Simulation summary

Calculations on the neutral Si vacancy in monoclinic BaSi<sub>7</sub>N<sub>10</sub> [Pc, no. 7] (silicon chemical potential at its upper limit) with r2SCAN yield a formation energy of 10.25 eV.
With r²SCAN+U, we obtain for the neutral O vacancy in monoclinic zinc dichromate [C2, no. 5] (oxygen chemical potential at its upper limit) a formation energy of 1.84 eV.
Calculations on the neutral B vacancy in orthorhombic AlCaB<sub>3</sub>O<sub>7</sub> [Cmme, no. 67] (boron chemical potential at its upper limit) with r2SCAN yield a formation energy of 10.04 eV.
Calculations on the neutral O vacancy in tetragonal CdAgSb<sub>2</sub>O<sub>7</sub> [P-4m2, no. 115] (oxygen chemical potential at its upper limit) with r2SCAN yield a formation energy of 0.74 eV.
Calculations on the neutral Si vacancy in orthorhombic lithium disilicate [Pbcn, no. 60] (silicon chemical potential at its upper limit) with r2SCAN yield a formation energy of 13.75 eV.
Calculations on a neutral O vacancy in ZnSn(BO3)2 [R-3] (O-rich) with r2SCAN yield a formation energy of 5.42 eV.
Calculations on the neutral Al vacancy in tetragonal zinc aluminum selenide [I-4, no. 82] (aluminum chemical potential at its upper limit) with r2SCAN yield a formation energy of 4.40 eV.
With r2SCAN, we obtain for the neutral Zn vacancy in tetragonal ZnS<sub>3</sub> [P-42<sub>1</sub>m, no. 113] (zinc chemical potential at its upper limit) a formation energy of 2.88 eV.
Calculations on the neutral Cd vacancy in chalcopyrite cadmium silicon arsenide [I-42d, no. 122] (cadmium chemical potential at its upper limit) with r2SCAN yield a formation energy of 2.29 eV.
Calculations on a neutral O vacancy in YCuO3 [P63/mmc] (O-rich) with r2SCAN yield a formation energy of -0.17 eV.
With r2SCAN, we obtain for a neutral O vacancy in RbKBi2O6 [R3] (O-rich) a formation energy of 1.49 eV.
Calculations on a neutral Si vacancy in Li2BeSiO4 [Pc] (Si-rich) with r2SCAN yield a formation energy of 13.97 eV.